crystal; space group; case; method; remark; result
rutile TiO2 with 1 V for Ti and 1 N for O in 8 formula units; -; lowest arrangement found, stress-free, space group Cm, the ideal rutile cell's axes a ≤ b; LDA; "the same calculation in r2SCAN+rVV10 missed its lab check; the cell is polar, so this may be a frozen ferroelectric's response; undoped rutile TiO2 comes out much too soft"; "wavenumber of the soft transverse optical phonon polarised along a 74 cm-1; soft-mode wavenumber along b 74 cm-1; wavenumber of the soft transverse optical phonon polarised along c 125 cm-1; soft-mode share of the a-axis lattice permittivity 0.13; Δε_soft/ε_ion along b 0.13; Δε_soft/ε_ion along c 0.32"
O(2×1)/Mo(110) with threefold-hollow adsorption at θ_O = 0.5; -; "C atom (in C2H5; bonded to 2 H and C, and to 2 Mo of the surface) of reacted AlEt3 (split into C4H10Al (on O) and C2H5 (on Mo)), adsorbed at a surface density of 0.89 × 10¹⁴ per cm²"; r2SCAN ΔSCF on r2SCAN+rVV10 geometries; "its lab check passed, but had no case like this; other products may be lower"; C 1s core-electron binding energy (CEBE) from EF on a scale anchored to one measured line 283.54 eV
bare W(110) surface; -; inhibitor layer of dichlorodimethylsilane (bound by SiMe2Cl2 → SiC2H6* + 2 Cl*), 1.48 nm² surface unit cell, packing density 0.7 molecules/nm²; r2SCAN+rVV10; its electronic state is in doubt; "mean d(Si-W) of the bonds to the surface 2.72 Å; mean d(C-W) of the bonds to the surface 2.58 Å; mean Bader charge summed over the atoms of a molecule's largest adsorbed fragment -0.20 e; change in the surface-normal dipole moment per cell compared with the uninhibited surface, positive if its positive end is on the vacuum side 0.43 e Å"
interstitial H₂ in a-InGaZnO with In:Ga:Zn = 3:1:1; -; Fermi level at the CBM, referenced to gas-phase H₂; HSE06; "a learned potential made the glass; not checked against measurements"; standard deviation of the formation energy across sites next to voids where H₂ remains intact (q = 0) 0.10 eV
body-centered cubic Nb; -; -; r2SCAN + SOC; not checked against measurements; "Fermi surface area (both spin channels included) 77.1 Å⁻²; mean Fermi velocity vF 6.92 ×10⁵ m/s; density of states at the Fermi level 1.40 states/(eV atom)"
InGaZnO₄; #10; Al_Zn-V_Zn complex, Ga and Zn ordered in rows, charge 0, spin 1/2, about C1 symmetry, nucleus: Zn with 4 O at 1.97 to 2.00 Å, 2.0 Å from the atom with the most spin; PBEsol on HSE06 geometries; this charge is never the stable one; "⁶⁷Zn quadrupolar coupling constant CQ 8.18 MHz; ∫(ρ↑ − ρ↓) dV over the atom's Voronoi cell 0.007 electrons"
hydroxylated m-HfO₂(-111) with terminal and bridging OH coverages of 2.3 and 2.3 nm⁻²; -; C atom (bonded to 2 H, C and Zn, and to Hf of the surface) of intact adsorbed ZnEt2, adsorbed at a surface density of 0.76 × 10¹⁴ per cm²; PBEsol ΔSCF on r2SCAN+rVV10 geometries; not checked against measurements; core-level C 1s binding-energy shift (relative to C bonded to 2 H, C and Zn in gaseous ZnEt2) -0.80 eV
bare Al(111) surface; -; reaction MoOCl4 → MoOCl3* + Cl* (dissociative adsorption), 1.10 nm² surface cell; r2SCAN+rVV10; a structure isn't fully relaxed; "TS bond length of the Mo–Cl bond that is cleaved 2.90 Å; lower bound on ν_imag at the transition state 67 cm-1"
gas-phase ion-pair formation e⁻ + InH3(SMe2) → InH2(SMe2)⁺ + H⁻ + e⁻; -; -; PBE0-D3(BJ)//ωB97X-D3(BJ); not checked against measurements; thermodynamic threshold energy at 0 K 7.97 eV
Si₃H₈(ads) → SiH₃SiH₂SiH₂(ads) + H(ads) on Si-terminated CoSi₂(111); -; -; harmonic transition-state theory on rev-vdW-DF2; "this method missed its lab check on barriers; a pose with a barely broken bond is lower; the saddle is mainly another motion than the bond's breaking"; 300 °C reverse rate constant per site at unit coverages, log10(k/s⁻¹) 1.7
Si(100)-(2×1), with one H on each dimer atom, after adsorbing 3.4 HCl per nm²; -; reaction HCl(g) → HCl(surface, split or whole), 1.18 nm² cell; RPBE//r2SCAN+rVV10; "r2SCAN+rVV10 missed its lab check on metals; a rebuilt layer, which a real surface needn't reach"; "coverage-averaged reaction energy, 0 → this coverage -0.46 eV; average reaction energy from 2.5 per nm² to this coverage -0.23 eV"
aqueous [Ni(C6H5O3)(H2O)4]⁺; -; "octahedral, triplet, ligand bound by 1 carbonyl O and 1 phenolic O; ligand, in any protonation state: maltolate"; ωB97M-V/SMD//B3LYP-D4 with no outer waters; -; "IAO net charge q(Ni) 1.39 e; intrinsic atomic orbital charge on the maltolate ligand -0.73 e; IAO group charge averaged over the water ligands 0.09 e; maximum hydrogen IAO charge 0.434 e; Nα − Nβ on Ni 1.77"